Calculated properties

Within HSE06 hybrid DFT, V substituting for Ta in TaCoSi (space group F-43m) (1 in 8) is found to have a calculated max. energy gap near E$_F$ of 1.777 eV and a calculated electronic gap between occupied and empty levels of 1.777 eV.